Relaxed structures from a DFT study of Si on C's site next to Si on C's site in SiC (P63mc); 4H polytype

They can include metastable forms, forms that only their symmetry keeps from distorting, and reference structures, such as a clean host or a free molecule. Many lattices were held, and may come from another functional. Learned potentials proposed many of the starting structures, and made any amorphous part.

A supercell with the defect (46 C and 50 Si atoms, charge +1, net moment 1 μB), relaxed in r2SCAN:
96
Lattice="9.2337 5.3311 0 -9.2337 5.3311 0 0 5.3311 10.0772" pbc="T T T"
Si 1.452 2.619 0.003
Si -9.164 5.316 0
Si 1.582 7.98 0.001
Si -4.581 2.859 0.09
Si 2.855 5.182 0.102
Si -4.862 7.894 0.097
Si -1.349 7.937 0.089
Si 6.517 5.549 0.302
C -1.544 2.668 1.887
C 1.514 2.652 1.895
C -6.166 5.33 1.889
C -3.08 5.344 1.882
C 0.003 5.328 1.886
C -4.665 7.985 1.949
C -1.504 7.989 1.944
C 1.543 7.985 1.886
C 4.618 8.021 1.946
C 0.002 10.649 1.891
C 3.035 5.302 1.952
C 6.205 5.357 2.073
Si -0.004 1.763 2.524
Si -1.531 4.448 2.501
Si 4.604 4.446 2.538
Si -4.625 4.47 2.535
Si -3.079 7.121 2.507
Si 3.066 7.101 2.526
Si 1.539 9.757 2.519
Si 1.509 4.415 2.565
Si -6.194 7.095 2.556
Si 0.021 7.087 2.555
Si 6.162 7.154 2.592
Si -1.494 9.755 2.602
C -1.517 4.436 4.372
C 1.53 4.424 4.442
C -6.17 7.102 4.428
C -3.074 7.138 4.376
C 0.004 7.092 4.434
C 3.063 7.099 4.402
C -4.617 9.797 4.41
C 1.527 9.754 4.398
C 4.614 9.788 4.404
C 0.01 12.42 4.403
C 6.158 7.133 4.451
C -1.522 9.767 4.464
Si -3.048 5.355 4.929
Si 0 5.32 5.047
Si 3.071 5.331 5.04
Si -4.619 8.024 4.992
Si -1.536 7.992 5.048
Si 1.533 7.987 5.041
Si 4.587 7.999 5.008
Si 7.725 7.995 5.006
Si 3.052 10.647 5.006
Si -3.075 10.674 5.048
Si -7.699 7.985 5.054
Si 0.01 10.656 5.053
C -3.02 5.365 6.761
C 0.002 5.322 6.931
C -4.612 8.037 6.858
C -1.544 7.999 6.933
C 1.524 7.989 6.923
C 4.577 7.99 6.871
C 3.048 10.639 6.87
C -6.158 10.663 6.924
C -3.079 10.677 6.933
C 0.005 10.664 6.932
C -1.496 13.318 6.869
C 1.547 13.32 6.938
Si 6.162 8.908 7.261
Si 4.637 11.548 7.258
Si -1.527 6.226 7.534
Si -6.146 8.886 7.543
Si -3.08 8.899 7.545
Si 3.052 8.876 7.546
Si -4.626 11.561 7.546
Si -1.535 11.563 7.545
Si 1.538 6.215 7.553
Si -0.006 8.89 7.553
Si 1.541 11.545 7.554
Si 0.012 14.212 7.553
C 1.554 6.199 9.448
C -1.38 6.308 9.44
C 2.93 8.808 9.449
C -6.144 8.894 9.448
C -3.051 8.944 9.447
C -0.015 8.912 9.448
Si 6.077 8.984 9.427
Si 4.661 11.429 9.425
C -4.648 11.52 9.448
C -1.534 11.554 9.448
C 1.493 11.549 9.45
C 0.071 14.213 9.45
Si -1.518 8.062 10.074
Si -6.169 10.654 10.076
Si -3.075 10.711 10.073
Si -0.015 10.663 10.075

A supercell with the defect (46 C and 50 Si atoms, charge +1, net moment 1 μB), relaxed in HSE06:
96
Lattice="9.2337 5.3311 0 -9.2337 5.3311 0 0 5.3311 10.0772" pbc="T T T"
Si 1.449 2.617 0.002
Si -9.163 5.315 -0.001
Si 1.583 7.98 0
Si -4.578 2.858 0.09
Si 2.853 5.178 0.103
Si -4.866 7.893 0.099
Si -1.348 7.94 0.089
Si 6.524 5.553 0.309
C -1.544 2.666 1.886
C 1.514 2.651 1.895
C -6.166 5.329 1.889
C -3.08 5.344 1.883
C 0.003 5.328 1.886
C -4.666 7.985 1.95
C -1.505 7.99 1.944
C 1.542 7.985 1.886
C 4.618 8.021 1.947
C 0.001 10.649 1.89
C 3.034 5.302 1.953
C 6.206 5.357 2.077
Si -0.005 1.762 2.524
Si -1.531 4.448 2.5
Si 4.604 4.446 2.538
Si -4.625 4.469 2.536
Si -3.079 7.121 2.506
Si 3.065 7.1 2.525
Si 1.538 9.757 2.518
Si 1.508 4.415 2.566
Si -6.195 7.094 2.557
Si 0.021 7.087 2.555
Si 6.162 7.155 2.595
Si -1.493 9.755 2.604
C -1.516 4.436 4.371
C 1.53 4.424 4.442
C -6.17 7.101 4.429
C -3.074 7.138 4.374
C 0.004 7.092 4.434
C 3.063 7.099 4.402
C -4.617 9.797 4.41
C 1.526 9.754 4.398
C 4.614 9.788 4.406
C 0.01 12.42 4.403
C 6.158 7.133 4.454
C -1.522 9.767 4.466
Si -3.047 5.356 4.925
Si 0 5.32 5.046
Si 3.071 5.33 5.039
Si -4.619 8.024 4.99
Si -1.536 7.991 5.048
Si 1.533 7.987 5.041
Si 4.586 7.999 5.008
Si 7.726 7.995 5.005
Si 3.051 10.647 5.006
Si -3.075 10.674 5.048
Si -7.7 7.985 5.054
Si 0.01 10.657 5.053
C -3.019 5.366 6.757
C 0.002 5.323 6.932
C -4.611 8.036 6.858
C -1.543 7.999 6.933
C 1.525 7.989 6.923
C 4.577 7.99 6.871
C 3.048 10.639 6.87
C -6.157 10.663 6.925
C -3.079 10.677 6.934
C 0.005 10.665 6.933
C -1.496 13.319 6.869
C 1.547 13.32 6.938
Si 6.162 8.91 7.255
Si 4.639 11.547 7.252
Si -1.527 6.226 7.534
Si -6.145 8.885 7.543
Si -3.08 8.898 7.545
Si 3.053 8.877 7.547
Si -4.626 11.561 7.547
Si -1.535 11.564 7.545
Si 1.539 6.215 7.552
Si -0.006 8.89 7.553
Si 1.542 11.546 7.554
Si 0.012 14.212 7.553
C 1.555 6.198 9.447
C -1.378 6.309 9.439
C 2.927 8.806 9.449
C -6.141 8.892 9.448
C -3.051 8.944 9.447
C -0.015 8.914 9.448
Si 6.072 8.99 9.425
Si 4.663 11.421 9.423
C -4.648 11.521 9.449
C -1.534 11.557 9.448
C 0.071 14.214 9.45
C 1.494 11.549 9.451
Si -1.518 8.064 10.072
Si -6.168 10.653 10.075
Si -3.075 10.712 10.072
Si -0.016 10.664 10.074

A supercell with the defect (46 C and 50 Si atoms, charge +1, net moment 1 μB), relaxed in PBEsol:
96
Lattice="9.2337 5.3311 0 -9.2337 5.3311 0 0 5.3311 10.0772" pbc="T T T"
Si 1.446 2.615 0.003
Si 1.582 7.981 0
Si -4.582 2.848 0.087
Si 2.849 5.177 0.105
Si -4.868 7.893 0.1
Si -1.356 7.94 0.085
Si 6.543 5.566 0.323
C -1.546 2.664 1.885
C 1.513 2.651 1.894
C -6.167 5.329 1.888
C -3.081 5.342 1.882
C 0.003 5.328 1.884
C -1.508 7.989 1.943
C 1.54 7.985 1.885
C 4.616 8.017 1.946
C -0.001 10.648 1.889
C 3.034 5.302 1.955
C -4.666 7.985 1.952
C 6.204 5.355 2.091
Si -0.006 1.761 2.523
Si -1.532 4.446 2.498
Si 4.604 4.446 2.537
Si -4.626 4.468 2.534
Si -3.081 7.121 2.504
Si 3.064 7.099 2.525
Si 1.538 9.756 2.517
Si 1.507 4.414 2.566
Si -6.196 7.093 2.557
Si 0.02 7.086 2.554
Si 6.159 7.155 2.597
Si -1.493 9.751 2.607
C -1.515 4.435 4.369
C 1.53 4.424 4.443
C -6.17 7.101 4.43
C -3.074 7.14 4.373
C 0.003 7.092 4.433
C 3.062 7.099 4.402
C -4.617 9.798 4.41
C 1.526 9.753 4.397
C 4.614 9.788 4.406
C 0.01 12.419 4.403
C 6.157 7.135 4.458
C -1.521 9.766 4.47
Si -3.046 5.356 4.921
Si 0 5.32 5.047
Si 3.071 5.331 5.04
Si -4.62 8.024 4.989
Si -1.536 7.99 5.049
Si 1.533 7.988 5.042
Si 4.585 8 5.009
Si 7.726 7.996 5.006
Si 3.051 10.647 5.006
Si -3.075 10.674 5.047
Si -7.7 7.985 5.055
Si 0.011 10.657 5.055
C -3.016 5.368 6.756
C 0.002 5.322 6.931
C -4.612 8.038 6.858
C -1.544 7.999 6.933
C 1.525 7.99 6.923
C 4.576 7.99 6.874
C 3.047 10.639 6.872
C -6.156 10.663 6.924
C -3.079 10.676 6.934
C 0.006 10.665 6.934
C -1.494 13.318 6.871
C 1.547 13.321 6.938
Si 4.639 11.548 7.249
Si 6.163 8.909 7.252
Si -1.526 6.226 7.534
Si -6.146 8.886 7.543
Si -3.08 8.898 7.545
Si 3.054 8.878 7.549
Si -4.625 11.562 7.547
Si -1.535 11.563 7.546
Si 1.539 6.215 7.552
Si -0.006 8.891 7.553
Si 1.543 11.547 7.554
Si 0.012 14.213 7.554
C 1.559 6.197 9.446
C -1.365 6.316 9.432
C 2.925 8.806 9.447
C -6.142 8.892 9.447
C -3.054 8.941 9.444
C -0.015 8.918 9.447
Si 6.065 9.009 9.427
Si 4.675 11.403 9.425
C -4.645 11.521 9.447
C -1.536 11.554 9.446
C 1.496 11.553 9.448
C 0.068 14.213 9.448
Si -1.519 8.066 10.071
Si -9.161 10.644 10.075
Si -6.165 10.653 10.075
Si -3.076 10.709 10.072
Si -0.015 10.667 10.074

A supercell with the defect (46 C and 50 Si atoms, charge +1, net moment 1 μB), relaxed in RPBE:
96
Lattice="9.2337 5.3311 0 -9.2337 5.3311 0 0 5.3311 10.0772" pbc="T T T"
Si 1.447 2.616 0.003
Si 1.581 7.981 0
Si -4.582 2.846 0.086
Si 2.852 5.179 0.104
Si -4.866 7.894 0.099
Si -1.359 7.943 0.084
Si 6.542 5.565 0.322
C -1.546 2.664 1.885
C 1.513 2.651 1.895
C -6.167 5.329 1.888
C -3.081 5.342 1.882
C 0.003 5.328 1.884
C -1.508 7.99 1.942
C 1.54 7.985 1.885
C 4.616 8.017 1.946
C -0.001 10.649 1.889
C 3.035 5.303 1.955
C -4.665 7.985 1.951
C 6.203 5.354 2.091
Si -0.006 1.761 2.524
Si -1.532 4.447 2.498
Si 4.603 4.445 2.538
Si -4.626 4.468 2.533
Si -3.081 7.121 2.504
Si 3.064 7.1 2.525
Si 1.538 9.757 2.518
Si 1.507 4.414 2.565
Si -6.196 7.093 2.556
Si 0.02 7.087 2.553
Si 6.159 7.155 2.596
Si -1.493 9.751 2.606
C -1.515 4.435 4.369
C 1.53 4.424 4.442
C -6.17 7.101 4.43
C -3.074 7.139 4.373
C 0.003 7.092 4.433
C 3.062 7.099 4.402
C -4.617 9.797 4.411
C 1.526 9.753 4.398
C 4.614 9.788 4.405
C 0.01 12.419 4.403
C 6.157 7.134 4.457
C -1.521 9.767 4.469
Si -3.047 5.356 4.922
Si 0 5.32 5.046
Si 3.071 5.331 5.04
Si -4.62 8.024 4.99
Si -1.536 7.99 5.049
Si 1.533 7.988 5.041
Si 4.586 8 5.009
Si 7.726 7.996 5.006
Si 3.052 10.647 5.006
Si -3.075 10.674 5.047
Si -7.7 7.985 5.055
Si 0.011 10.657 5.055
C -3.016 5.368 6.757
C 0.003 5.322 6.931
C -4.612 8.038 6.859
C -1.544 7.999 6.933
C 1.525 7.989 6.923
C 4.576 7.99 6.875
C 3.047 10.639 6.872
C -6.156 10.663 6.925
C -3.079 10.676 6.934
C 0.006 10.665 6.934
C -1.495 13.318 6.872
C 1.547 13.321 6.938
Si 6.163 8.909 7.255
Si 4.64 11.548 7.252
Si -1.526 6.225 7.533
Si -6.146 8.886 7.544
Si -3.08 8.898 7.545
Si 3.054 8.878 7.549
Si -4.624 11.562 7.547
Si -1.535 11.563 7.546
Si 1.539 6.215 7.552
Si -0.006 8.891 7.553
Si 1.543 11.547 7.554
Si 0.012 14.213 7.554
C 1.559 6.197 9.446
C -1.366 6.315 9.431
C 2.926 8.807 9.446
C -6.143 8.892 9.446
C -3.054 8.94 9.444
C -0.015 8.917 9.447
Si 6.064 9.01 9.428
Si 4.676 11.403 9.425
C -4.644 11.522 9.446
C -1.537 11.555 9.446
C 1.497 11.553 9.448
C 0.068 14.213 9.447
Si -1.52 8.066 10.071
Si -9.161 10.644 10.076
Si -6.164 10.653 10.075
Si -3.076 10.709 10.072
Si -0.015 10.667 10.074
